| crystal | system | theory | remark | result |
|---|---|---|---|---|
| fluorine-on-oxygen substitutional defect in InGaZnO4 (amorphous, 270 K/ps cooling) | O site, original bond lengths Ga–O 1.87 Å, Zn–O 2.03 and 2.05 Å, In–O 2.26 Å | r2SCAN meta-GGA | a learned potential made the glass; not checked against measurements; one site in one model; includes a lasting rearrangement of the glass | reaction energy of filling the O vacancy (negative if favourable) (from ½F2, charge 0 when empty and +1 when filled, Fermi level at the conduction band minimum) -5.02 eV; reaction energy of filling the O vacancy (negative if favourable) (from ½F2, charge +2 when empty and +1 when filled, Fermi level at the conduction band minimum) -4.00 eV |
| F occupying the oxygen site in amorphous 5:1:6 In-Ga-Zn oxide | O site, original bond lengths Zn–O 1.97 Å, In–O 2.05 Å, In–O 2.12 Å, Zn–O 2.33 Å | r2SCAN meta-GGA | a learned potential made the glass; not checked against measurements; one site in one model | reaction energy of filling the O vacancy (negative if favourable) (from ½F2, charge 0 when empty and +1 when filled, Fermi level at the conduction band minimum) -4.46 eV; reaction energy of filling the O vacancy (negative if favourable) (from ½F2, charge +2 when empty and +1 when filled, Fermi level at the conduction band minimum) -3.94 eV |
| amorphous indium zinc oxide (1:3 In:Zn) with one O replaced by Cl | on a fourfold-coordinated O site with Zn (1.97, 1.99, 2.06 Å) and In (2.22 Å) neighbors in the pristine host | HSE06 hybrid DFT | a learned potential made the glass; not checked against measurements; one site in one model | reaction energy of filling the O vacancy (negative if favourable) (from ½Cl2, charge 0 when empty and +1 when filled, Fermi level at the conduction band minimum) -2.71 eV; reaction energy of filling the O vacancy (negative if favourable) (from ½Cl2, charge +2 when empty and +1 when filled, Fermi level at the conduction band minimum) -2.24 eV |
| Cl occupying the oxygen site in amorphous 2:3:1 In-Ga-Zn oxide | O site originally coordinated by two Ga at 1.94 and 2.06 Å and two In at 2.23 and 2.37 Å | r2SCAN meta-GGA | a learned potential made the glass; not checked against measurements; one site in one model | reaction energy of filling the O vacancy (negative if favourable) (from ½Cl2, charge 0 when empty and +1 when filled, Fermi level at the conduction band minimum) -2.44 eV; reaction energy of filling the O vacancy (negative if favourable) (from ½Cl2, charge +2 when empty and +1 when filled, Fermi level at the conduction band minimum) -1.99 eV |
| N occupying the oxygen site in amorphous 1:3:2 In-Ga-Zn oxide | first shell of the O site before the defect is introduced: Ga at 1.85 Å, In at 2.09 and 2.09 Å | HISS | a learned potential made the glass; not checked against measurements, and a related check on crystals missed; one site in one model | reaction energy of filling the O vacancy (negative if favourable) (from ½N2, charge 0 when empty and -1 when filled, Fermi level at the conduction band minimum) -0.02 eV; reaction energy of filling the O vacancy (negative if favourable) (from ½N2, charge +2 when empty and -1 when filled, Fermi level at the conduction band minimum) -0.76 eV |
| amorphous indium gallium oxide (2:1 In:Ga) with one O replaced by N | at the oxygen site with four indium nearest neighbours at 2.08, 2.14, 2.15 and 2.40 Å prior to defect formation | HSE06 (relaxed in HSE06) | a learned potential made the glass; not checked against measurements, and a related check on crystals missed; one site in one model | reaction energy of filling the O vacancy (negative if favourable) (from ½N2, charge 0 when empty and -1 when filled, Fermi level at the conduction band minimum) 0.83 eV; reaction energy of filling the O vacancy (negative if favourable) (from ½N2, charge +2 when empty and -1 when filled, Fermi level at the conduction band minimum) 1.06 eV |
| F occupying the oxygen site in amorphous 3:1:2 In-Ga-Zn oxide | first shell of the O site before the defect is introduced: Ga at 1.90 Å, In at 2.04 and 2.20 Å | DD-PBE0 | a learned potential made the glass; not checked against measurements; one site in one model | reaction energy of filling the O vacancy (negative if favourable) (from ½F2, charge 0 when empty and +1 when filled, Fermi level at the conduction band minimum) -4.17 eV; reaction energy of filling the O vacancy (negative if favourable) (from ½F2, charge +2 when empty and +1 when filled, Fermi level at the conduction band minimum) -4.35 eV |
| amorphous indium zinc oxide (1:5 In:Zn) with one O replaced by N | at the oxygen site with four zinc nearest neighbours at 1.94, 1.96, 1.96 and 2.03 Å prior to defect formation | r2SCAN meta-GGA | a learned potential made the glass; not checked against measurements, and a related check on crystals missed; one site in one model | reaction energy of filling the O vacancy (negative if favourable) (from ½N2, charge 0 when empty and -1 when filled, Fermi level at the conduction band minimum) 0.57 eV; reaction energy of filling the O vacancy (negative if favourable) (from ½N2, charge +2 when empty and -1 when filled, Fermi level at the conduction band minimum) 0.74 eV |
| Cl occupying the oxygen site in amorphous 4:2:3 In-Ga-Zn oxide | O site originally coordinated by two Ga at 1.89 and 1.92 Å and two In at 2.29 and 2.30 Å | HSE06 (relaxed in HSE06) | a learned potential made the glass; not checked against measurements; one site in one model | reaction energy of filling the O vacancy (negative if favourable) (from ½Cl2, charge 0 when empty and +1 when filled, Fermi level at the conduction band minimum) -1.60 eV; reaction energy of filling the O vacancy (negative if favourable) (from ½Cl2, charge +2 when empty and +1 when filled, Fermi level at the conduction band minimum) -0.74 eV |
| F occupying the oxygen site in amorphous 1:4:1 In-Ga-Zn oxide | 3-fold O site, pre-defect bonds to Ga of 1.80/1.81/2.03 Å | HSE06 hybrid DFT | a learned potential made the glass; not checked against measurements; one site in one model | reaction energy of filling the O vacancy (negative if favourable) (from ½F2, charge 0 when empty and +1 when filled, Fermi level at the conduction band minimum) -3.54 eV; reaction energy of filling the O vacancy (negative if favourable) (from ½F2, charge +2 when empty and +1 when filled, Fermi level at the conduction band minimum) -5.80 eV |
| F on O's site in amorphous In-Ga-Zn oxide (In:Ga:Zn = 2:1:1) | at an O site originally bonded to Ga at 1.84 Å, Zn at 1.86 Å, In at 2.14 Å | HSE06 (relaxed in HSE06) | a learned potential made the glass; not checked against measurements; one site in one model; includes a lasting rearrangement of the glass | reaction energy of filling the O vacancy (negative if favourable) (from ½F2, charge 0 when empty and +1 when filled, Fermi level at the conduction band minimum) -4.65 eV; reaction energy of filling the O vacancy (negative if favourable) (from ½F2, charge +2 when empty and +1 when filled, Fermi level at the conduction band minimum) -4.27 eV |
| amorphous indium gallium oxide (1:5 In:Ga) with one O replaced by N | O site originally coordinated by two Ga at 1.83 and 1.85 Å and one In at 2.13 Å | r2SCAN meta-GGA | a learned potential made the glass; not checked against measurements, and a related check on crystals missed; one site in one model | reaction energy of filling the O vacancy (negative if favourable) (from ½N2, charge 0 when empty and -1 when filled, Fermi level at the conduction band minimum) -0.47 eV; reaction energy of filling the O vacancy (negative if favourable) (from ½N2, charge +2 when empty and -1 when filled, Fermi level at the conduction band minimum) -2.17 eV |